First-principles data

4H-CSi, substitutional As on the Si site, 4H polytype, quasicubic silicon site, +1 charge state
functional: r2SCAN meta-GGA
distance from As to C (the 4 nearest C): 1.92 Å
stretching force constant between As and C (the 4 nearest C): 10.9 eV/Å²

diamond (C), interstitial As, +1 charge state with 2 unpaired e⁻
functional: HSE06 hybrid DFT
remark: from a small supercell, whose images affect the defect strongly
distance from As to C (the 5th nearest C): 1.98 Å
stretching force constant between As and C (the 5th nearest C): 7.1 eV/Å²